Computed values

| crystal | space group | case | method | remark | result |
|---|---|---|---|---|---|
| Si-C bond cleavage of the SiF₃-CF₃ cluster by F⁻ in aqueous solution (pristine or plasma-exposed low-k film model) | - | 3 further explicit waters, etchant at 1 mol/L, associative path | LC-ωPBE-D3(BJ)/SMD//B3LYP-D4 | this method missed its lab check | maximum Gibbs energy rise from the reactants or any minimum to a later transition state at 25 °C 123.3 kJ/mol; per-bond log10 TST rate (rate in s⁻¹) for 1 M etchant at T = 25 °C -8.8 |
| fluorinated monoclinic HfO₂(001) with 7.6 × 10¹⁴ bridging F atoms/cm² | - | surface Hf atom (bonded to 4 O and 2 F, and to Cl of the adsorbate; 0.9 Å below the adsorbate-free surface's top heavy atom) beside reacted SiCl4 (split into Cl3Si (on Hf and O) and Cl (on Hf)), coverage 0.95 per nm² | r2SCAN+rVV10 | one of several forms of this termination; the surface is metastable, as it has a lower form; other products may be lower | d_min(Hf–O) 2.03 Å; maximum Hf–O bond length 2.30 Å; d_min(Hf–F) 2.07 Å; maximum Hf–F bond length 2.09 Å; bond length between surface Hf and adsorbate Cl 2.42 Å |
| α-Al2O3 | R-3c | C on O's site next to Si on Al's site, charge 0, spin 1/2, about C1 symmetry, nucleus: Si with 5 O at 1.79 to 1.99 Å and 1 C at 1.80 Å, part of the defect, 1.8 Å from the atom with the most spin | r2SCAN on HSE06 geometries | - | Voronoi spin population of the atom 0.009 electrons |
| Ru(0001) (clean) | - | band of the skeletal bend at CH bonded to two C and Ru (mixed with the Ru-C stretch of CH bonded to two C and Ru; the lower in wavenumber of 2 such; 2 modes per cell) at the reacting site before the step C5H5* + H* → CpH (earlier: CpH dissociates at a bond to H), 1.0 nm² cell | PBEsol | not checked against measurements | out-of-plane IR intensity per cell 0.4 km/mol |
| A-La₂O₃ | - | Fe-on-La substitution (FeLa), charge +1, spin 3, about Cs symmetry, nucleus: La with 7 O at 2.33 to 2.71 Å, 3.38 Å from the atom with the most spin | PBEsol on HSE06 geometries | hardly checked against measurements for such a metal; not a gapped ground state in this method; the isotropic part lacks core polarization | ¹³⁹La isotropic hyperfine coupling constant 7.26 MHz; anisotropic HF constant b of ¹³⁹La (defined by A∥ = a + 2b) 0.86 MHz |
| cubic In₂O₃ | - | Ca-on-In substitution (CaIn), on the 24d site with 6 O neighbours at a mean 2.19 Å, in the growth that favours it most, with chemical potentials relative to the elements of -5.47 eV for Ca and -2.98 eV for In | r2SCAN with HSE06 band edges | not checked against measurements | E_form at the VBM (q = +1) 1.13 eV |
| the reaction MoO2I2* → MoOI2* + O* on Mo(321) precovered with 12.6 NH per nm² | - | 1.11 nm² cell | rev-vdW-DF2 | this method missed its lab check on clean surfaces' barriers; it may split as it lands; the barrier may be too high, as the path starts above the reactants' lowest state; the layer rearranges into a higher form than its reference, and a lower one may exist | intrinsic activation energy of the surface step, from the adsorbed reactant 1.04 eV |
| amorphous indium-gallium oxide (1:2 In:Ga) | - | O atom (bonded to 3 Ga; 3.04 Å from the defect) at an O vacancy (charge 0; the missing O was bonded to 1 In and 2 Ga; nearest metals Ga at 1.5 Å, In at 1.9 Å, Ga at 2.4 Å, In at 3.2 Å and Ga at 3.6 Å) | HSE06 on r2SCAN geometries | such values missed their lab check; a learned potential made the glass | electric quadrupole coupling constant C_Q of the O-17 nucleus 5.66 MHz |
| dissociation of adsorbed AlH₃(N(CH₃)₃) into adsorbed AlH₂(N(CH₃)₃) and an adsorbed H atom on the Al-terminated (100) surface of NiAl | - | - | harmonic transition-state theory on optB88-vdW//rev-vdW-DF2 | the same calculation in rev-vdW-DF2 missed its lab check on barriers | base-10 logarithm of the forward reaction rate constant in s⁻¹ at 200 °C 8.3; base-10 logarithm of the forward reaction rate constant in s⁻¹ at 300 °C 9.2; base-10 logarithm of the forward reaction rate constant in s⁻¹ at 400 °C 9.8; log10 of the backward rate constant in site⁻¹ s⁻¹ at 300 °C and unit coverages 8.9; log10 γ at 300 °C, γ = reaction probability per gas-surface collision 0.0 |
| amorphous 2:1:3 indium-gallium-zinc oxide | - | O atom (bonded to 3 In and 1 Ga; 3.00 Å from the defect) at an O vacancy holding one H (charge -1; as H on metal; the missing O was bonded to 1 Ga and 3 Zn; nearest metals Ga at 1.8 Å, Zn at 1.9 Å, Zn at 2.5 Å, Zn at 2.9 Å and Zn at 3.3 Å) | r2SCAN | not checked against measurements; a learned potential made the glass; it may ionize in a larger cell; metals trap two of the electrons, and in HSE06 such forms are almost never as stable as charge +1; without the cell's charged background, about 0.2 eV higher per unit of positive charge; with the core hole its sign may differ | O 1s binding energy shift without final-state effects, relative to the O average in the defect-free film 0.17 eV; initial-state O 1s core-level binding energy shift relative to the same atom in the defect-free structure 0.03 eV |
| amorphous 1:1:4 indium-gallium-zinc oxide | - | O atom (bonded to 1 In, 1 Ga and 1 Zn; 2.65 Å from the defect) at interstitial H (charge +1; as a hydroxyl; nearest metals Zn at 2.3 Å, Ga at 2.6 Å, Ga at 2.7 Å, In at 2.9 Å and Zn at 2.9 Å) | r2SCAN | not checked against measurements; a learned potential made the glass; without the cell's charged background, about 0.2 eV higher per unit of positive charge; with the core hole its sign may differ | O 1s binding energy shift without final-state effects, relative to the O average in the defect-free film -0.04 eV; initial-state O 1s core-level binding energy shift relative to the same atom in the defect-free structure 0.04 eV |
| bare (111) face of Cu | - | one impact of a neutral 75 eV Ar atom, incident along the normal, aimed at a point 0.1 Å from the middle of the widest gap between the top atoms, on a line that passes 1.36 Å from Cu at the top and 1.47 Å from Cu at the top, slab at 0 K, depths below the host's highest atom, negative above it | r2SCAN molecular dynamics | one trajectory, not a mean | rise in potential energy 22.7 fs into the simulation 22.56 eV; rise in potential energy 27.3 fs into the simulation 15.05 eV; rise in potential energy 48.4 fs into the simulation 36.24 eV; rise in potential energy 137.6 fs into the simulation 38.45 eV; rise in potential energy 243 fs into the simulation 23.24 eV; rise in potential energy 303.9 fs into the simulation 19.73 eV |